Q: What does r2SCAN give for Cr at the bcc Mo Σ9 (114)[1-10] symmetric tilt GB (preferred segregation site, areal solute density 1/0.84 nm⁻²)?
A: The d_min(Cr-Mo) at the Cr solute is 2.46 Å, the Cr solute charge from Bader analysis is 0.02 e, the Hirshfeld spin moment of the Cr solute is 0.00 μB and the volume of the Voronoi polyhedron around the Cr solute is 13.9 Å3.